{"compound": "ReMo2NbS8", "space_group": "P3m1", "method": "rev-vdW-DF2", "magnetic moment per atom [μB per atom]": 0.03}